* MoTa7 in R-3m, neutral Ta_Mo center, 32-atom supercell: DFT-r2SCAN DOS near E_F (about ±0.4 eV) 1.105 states/eV per atom